First-principles data

We ran r²SCAN + spin-orbit coupling on W2MoSe4S2 [No. 156] (remark: The undoped crystal's own electrons and holes change the coefficient by 10 μV/K or more up to 10¹⁸ per cm³ at 600 K and up to 10¹⁹ at 900 K, and the second set's often at heavier doping and lower temperature too. Those values, of which some even have their sign reversed, hang on the gap, and on giving electrons and holes the same relaxation time. r2SCAN usually makes a gap too narrow. HSE06 gives these bands a gap of 0.84 eV) and found that its intrinsic σ/τ at 300 K is 1.3e-05 ×10¹⁸ per Ω m s, its intrinsic σ/τ at 600 K is 0.013 ×10¹⁸ per Ω m s and its intrinsic σ/τ at 900 K is 0.15 ×10¹⁸ per Ω m s.

When p-type conduction in β-cristobalite SiO2 [No. 227] is calculated with r²SCAN + spin-orbit coupling, the S (900 K, doping 1e+18 cm⁻³) is 847 uV/K, the S (900 K, doping 1e+19 cm⁻³) is 648 uV/K, the S (900 K, doping 1e+20 cm⁻³) is 450 uV/K and the S (900 K, doping 1e+21 cm⁻³) is 251 uV/K.

We ran r²SCAN on Sc2Se2S [No. 12] and found that its rms vibrational amplitude of scandium along a single axis at T = 298 K is 0.092 Å, its rms vibrational amplitude of selenium along a single axis at T = 298 K is 0.088 Å and its rms vibrational amplitude of sulfur along a single axis at T = 298 K is 0.088 Å.

We ran r²SCAN on Li4Ga3Si3O12Br [P-43n] (at 600 K) and found that its Λ_median of heat-carrying phonons is 40 nm, its v_median of heat-carrying phonons is 2.9 km s⁻¹ and its median heat-carrier lifetime is 12 ps.